tetragonal calcium lead copper fluoride CaPbCu₂F₈ (I4̄, #82) by r2SCAN+U -> 2p orbital population per F atom (occupied states) 5.7, band center ε_2p − E_VBM of occupied F states -2.86 eV
rhombohedral yttrium americium oxide YAm₆O₁₂ (R3̄, #148) by DFT-r2SCAN -> 2p orbital population per O atom (occupied states) 4.7, E_F-referenced center of mass of the occupied O 2p partial DOS -3.65 eV
orthorhombic Cs₂GeSiTe₄ (Fddd, #70) by r2SCAN+rVV10 -> 5p orbital population per Cs atom (occupied states) 6.0, band center ε_5p − E_VBM of occupied Cs states -9.27 eV, 4s orbital population per Ge atom (occupied states) 1.9, band center ε_4s − E_VBM of occupied Ge states -6.99 eV, 4p orbital population per Ge atom (occupied states) 2.1, 3p orbital population per Si atom (occupied states) 2.5
orthorhombic neptunium plutonium sulfide NpPuS₃ (Pnma, #62) by DFT-r2SCAN -> 3p orbital population per S atom (occupied states) 4.5, E_F-referenced center of mass of the occupied S 3p partial DOS -3.45 eV
orthorhombic TaIrZn₂ intermetallic (Pmmn, #59) by DFT-r2SCAN -> 5d orbital population per Ta atom (occupied states) 4.3, E_F-referenced center of mass of the occupied Ta 5d partial DOS -2.90 eV, 5d orbital population per Ir atom (occupied states) 8.1, E_F-referenced center of mass of the occupied Ir 5d partial DOS -3.62 eV, 3d orbital population per Zn atom (occupied states) 9.9, E_F-referenced center of mass of the occupied Zn 3d partial DOS -7.67 eV
monoclinic C₈H₈K₂O₈Zn (C2/c, #15) by r2SCAN+rVV10 -> 3p orbital population per K atom (occupied states) 6.0, band center ε_3p − E_VBM of occupied K states -11.21 eV, 3d orbital population per Zn atom (occupied states) 9.9, band center ε_3d − E_VBM of occupied Zn states -4.02 eV, 1s orbital population per H atom (occupied states) 0.7, band center ε_1s − E_VBM of occupied H states -4.78 eV
tetragonal barium iridium gallium arsenide BaIr₂GaAs (I4mm, #107) by DFT-r2SCAN -> 5p orbital population per Ba atom (occupied states) 6.0, E_F-referenced center of mass of the occupied Ba 5p partial DOS -13.83 eV, 5d orbital population per Ir atom (occupied states) 8.0, E_F-referenced center of mass of the occupied Ir 5d partial DOS -2.99 eV, 4s orbital population per Ga atom (occupied states) 1.4, E_F-referenced center of mass of the occupied Ga 4s partial DOS -6.64 eV
cubic LiScNiPb intermetallic (F4̄3m, #216) by DFT-r2SCAN -> 3d orbital population per Sc atom (occupied states) 2.0, band center ε_3d − E_VBM of occupied Sc states -1.84 eV, 3d orbital population per Ni atom (occupied states) 8.9, band center ε_3d − E_VBM of occupied Ni states -1.86 eV, 6s orbital population per Pb atom (occupied states) 1.5, band center ε_6s − E_VBM of occupied Pb states -9.62 eV
monoclinic yttrium magnesium sulfide Y₃Mg₄S₈ (C2/m, #12) by DFT-r2SCAN -> 4d orbital population per Y atom (occupied states) 2.0, 3p orbital population per S atom (occupied states) 5.1, E_F-referenced center of mass of the occupied S 3p partial DOS -4.68 eV
monoclinic calcium palladium indium boride Ca₂Pd₆InB (C2/m, #12) by DFT-r2SCAN -> 4d orbital population per Pd atom (occupied states) 9.4, E_F-referenced center of mass of the occupied Pd 4d partial DOS -2.93 eV, 5s orbital population per In atom (occupied states) 1.3, E_F-referenced center of mass of the occupied In 5s partial DOS -6.07 eV, 5p orbital population per In atom (occupied states) 2.4, E_F-referenced center of mass of the occupied In 5p partial DOS -2.53 eV
tetragonal manganese silicide Mn₅Si₃ (I4/mcm, #140) by DFT-r2SCAN -> 3d orbital population per Mn atom (occupied states) 5.9, E_F-referenced center of mass of the occupied Mn 3d partial DOS -2.34 eV, 3p orbital population per Si atom (occupied states) 3.2, E_F-referenced center of mass of the occupied Si 3p partial DOS -4.17 eV
triclinic CrTi₂V₃P₆O₂₄ (P1, #1) by r2SCAN+U -> 3d orbital population per Cr atom (occupied states) 4.0, band center ε_3d − E_VBM of occupied Cr states -3.28 eV, 3d orbital population per Ti atom (occupied states) 2.0, band center ε_3d − E_VBM of occupied Ti states -3.24 eV, 3d orbital population per V atom (occupied states) 3.1, band center ε_3d − E_VBM of occupied V states -2.42 eV